Formula  Space group  Method  Result  measured
V4RuS8  P63/mmc, No. 194  r²SCAN  local magnetic moment on Ru 0.06 μ_B  -
ordered Ge0.5Si0.5  P21, No. 4  HSE06  calculated energy band gap 1.00 eV  Ge0.5Si0.5 (alloy, amorphous): optical gap 1.43 eV (film, hydrogenated a-Si,Ge:H, about 50 at.% Ge, magnetron sputtered, Tauc plot)